First-principles data

Ag2CdSiSe2S2 (Pc) was studied in r2SCAN meta-GGA, where its theoretical E_gap equals 1.51 eV.